Computed values

r²SCAN predicts that one added water molecule (whole or as two hydroxyls) in amorphous In-Zn oxide (In:Zn = 5:1) (at a site beside a void where it rests at charge 0 as two hydroxyls, with O bonded to In at 2.12 Å, In at 2.12 Å, In at 2.19 Å, and O bonded to Zn at 2.13 Å, Zn at 2.15 Å, In at 2.16 Å) (remark: a learned potential made the glass; not checked against measurements, and a related check on crystals missed; one site in one model) has an energy change on splitting the molecule into two hydroxyl groups of -0.46 eV.
DD-PBE0 predicts that the H2O/2OH defect from one additional water molecule in amorphous In-Ga-Zn-O (cation composition 3:2:1) (at a site beside a void where it rests at charge 0 as two hydroxyls, with O bonded to In at 2.19 Å, In at 2.27 Å, In at 2.38 Å, and O bonded to Ga at 1.96 Å, Ga at 2.02 Å) (remark: a learned potential made the glass; not checked against measurements, and a related check on crystals missed; one site in one model) has an energy change on splitting the molecule into two hydroxyl groups of -0.12 eV.
DD-PBE0 gives the H2O/2OH defect from one additional water molecule in amorphous In-Ga-Zn-O (cation composition 1:1:4) (at a site beside a void where it rests at charge 0 as two hydroxyls, with O bonded to In at 2.12 Å, In at 2.23 Å, and O bonded to Zn at 1.97 Å, In at 2.20 Å, Zn at 2.43 Å) (remark: a learned potential made the glass; not checked against measurements, and a related check on crystals missed; one site in one model; includes a lasting rearrangement of the glass) an energy change on splitting the molecule into two hydroxyl groups of -0.61 eV.
HISS predicts that an additional H2O unit in noncrystalline In2O3 (present as the molecule or as two hydroxyl species) (sites beside voids, averaged) (remark: a learned potential made the glass; not checked against measurements, and a related check on crystals missed) has an energy change on splitting the molecule into two hydroxyl groups of -0.56 eV.
DD-PBE0 gives the H2O/2OH defect from one additional water molecule in amorphous In-Ga-Zn-O (cation composition 3:1:2) (at a site beside a void where it rests at charge 0 as two hydroxyls, with O bonded to Ga at 1.86 Å, Zn at 2.02 Å, and O bonded to In at 2.11 Å, In at 2.33 Å) (remark: a learned potential made the glass; not checked against measurements, and a related check on crystals missed; one site in one model) an energy change on splitting the molecule into two hydroxyl groups of -0.74 eV.
DD-PBE0 gives one added water molecule (whole or as two hydroxyls) in amorphous In-Ga-Zn oxide (In:Ga:Zn = 1:3:2) (at a site beside a void where it rests at charge 0 as two hydroxyls, with O bonded to Ga at 1.86 Å, Zn at 1.94 Å, and O bonded to Ga at 1.87 Å) (remark: a learned potential made the glass; not checked against measurements, and a related check on crystals missed; one site in one model) an energy change on splitting the molecule into two hydroxyl groups of -0.41 eV.
DD-PBE0 predicts that one added water molecule (whole or as two hydroxyls) in amorphous InGaZnO4 (cooled at 3 K/ps) (at a site beside a void where it rests at charge 0 as two hydroxyls, with O bonded to Ga at 1.91 Å, Zn at 2.01 Å, Zn at 2.09 Å, and O bonded to Ga at 2.01 Å, In at 2.26 Å) (remark: a learned potential made the glass; not checked against measurements, and a related check on crystals missed; one site in one model) has an energy change on splitting the molecule into two hydroxyl groups of -1.19 eV.
DD-PBE0 gives the H2O/2OH defect from one additional water molecule in amorphous In-Ga-Zn-O (cation composition 2:3:1) (at a site beside a void where it rests at charge 0 as two hydroxyls, with O bonded to Ga at 2.03 Å, In at 2.29 Å, In at 2.57 Å, and O bonded to Zn at 2.08 Å, In at 2.16 Å, Ga at 2.28 Å) (remark: a learned potential made the glass; not checked against measurements, and a related check on crystals missed; one site in one model) an energy change on splitting the molecule into two hydroxyl groups of -0.48 eV.
DD-PBE0 gives one added water molecule (whole or as two hydroxyls) in amorphous In-Ga-Zn oxide (In:Ga:Zn = 1:1:2) (at a site beside a void where it rests at charge 0 as two hydroxyls, with O bonded to Ga at 1.91 Å, In at 2.13 Å, and O bonded to Zn at 1.98 Å, In at 2.21 Å) (remark: a learned potential made the glass; not checked against measurements, and a related check on crystals missed; one site in one model; includes a lasting rearrangement of the glass) an energy change on splitting the molecule into two hydroxyl groups of -0.27 eV.
r²SCAN predicts that the H2O/2OH defect from one additional water molecule in amorphous In-Ga-Zn-O (cation composition 5:1:6) (at a site beside a void where it rests at charge 0 as two hydroxyls, with O bonded to Zn at 2.06 Å, In at 2.23 Å, In at 2.42 Å, and O bonded to Zn at 1.93 Å, Zn at 1.98 Å, Zn at 2.13 Å) (remark: a learned potential made the glass; not checked against measurements, and a related check on crystals missed; one site in one model) has an energy change on splitting the molecule into two hydroxyl groups of -1.04 eV.
r²SCAN gives one added water molecule (whole or as two hydroxyls) in amorphous In-Zn oxide (In:Zn = 1:3) (at a site beside a void where it rests at charge 0 as two hydroxyls, with O bonded to Zn at 2.01 Å, Zn at 2.04 Å, Zn at 2.06 Å, and O bonded to Zn at 2.04 Å, Zn at 2.08 Å, Zn at 2.09 Å) (remark: a learned potential made the glass; not checked against measurements, and a related check on crystals missed; one site in one model) an energy change on splitting the molecule into two hydroxyl groups of -1.20 eV.
r²SCAN gives one added water molecule (whole or as two hydroxyls) in amorphous In-Ga-Zn oxide (In:Ga:Zn = 10:1:1) (at a site beside a void where it rests at charge 0 as two hydroxyls, with O bonded to In at 2.18 Å, In at 2.29 Å, In at 2.45 Å, and O bonded to Zn at 2.07 Å, In at 2.29 Å, In at 2.44 Å) (remark: a learned potential made the glass; not checked against measurements, and a related check on crystals missed; one site in one model; includes a lasting rearrangement of the glass) an energy change on splitting the molecule into two hydroxyl groups of -0.76 eV.